Simulation summary

Na₆SnWO₈ in P2 | DFT (PBEsol) | lattice parameter along the a axis: 5.451 Å | unit-cell parameter b: 6.601 Å | lattice parameter c: 5.783 Å | crystal density: 4.814 g/cm^3 | ⟨dNN⟩: 2.087 Å | β (conventional cell): 109.5 deg